Simulation summary

a free-standing (011) film of 8 cation layers cut from polar orthorhombic (Pca21) Hf0.5Zr0.5O2, polar axis c, Hf and Zr in alternate planes, with 2 × (OH⁻ added on the positive face and H⁺ added on the negative face) per 37 Å² cell | LDA on r2SCAN+rVV10 geometries (remark: not checked against measurements; includes the effect of the field from its faces' net charge; the bare film is only metastable; it may have no barrier to the lower form; only metastable) | H2O uptake energy of the bare film, normalised to the number of charge pairs placed on its faces (negative if favourable) -2.107 eV